DFT (r2SCAN) predicts that O at an interstitial site in amorphous In-Ga-Zn oxide (In:Ga:Zn = 2:3:1 at. ratio) (charge 0, as a peroxide ion, with O bonded to Ga at 1.97 Å, In at 2.33 Å, In at 2.57 Å, and O bonded to In at 2.28 Å, In at 2.43 Å) (remark: a learned potential made the glass) has a d_O–O of 1.500 Å, a highest local vibrational mode frequency of the defect (harmonic, frozen host) of 838 cm^-1 and an average Bader effective charge of the O in question of -0.72 e.